LDA run on GaAl3O6 [R-3], R-3 order with 12% unlike pairs (remark: doubtful: it includes the strain energy of another functional's geometry) finished: energy relative to the R3 order = 1.380 meV/atom